Q: What does r2SCAN meta-GGA give for triclinic Ta₃Bi₇O₁₈ (P1)?
A: The formation enthalpy is -2.02 eV per atom.

Task: estimate the r2SCAN meta-GGA result for orthorhombic Al₅O₉B (Cmc2₁).
Answer: formation enthalpy -3.20 eV per atom